First-principles data

## Ba2 Ca1 S1 Se3 Sn1 [Pm]
TPSS results
remark: doubtful: it includes the strain energy of another functional's geometry
energy of mixing from Ba2CaSnSe4 and Ba2CaSnS4 in the P2/m structure: 3.934 meV/atom

## Ba2 Ca1 S3 Se1 Sn1 [Pm]
PET-MAD-S 1.6 (machine-learned potential) results
remark: doubtful: the cell and its end members may not have kept one structure
energy of mixing from Ba2CaSnSe4 and Ba2CaSnS4 in the P2/m structure: 5.678 meV/atom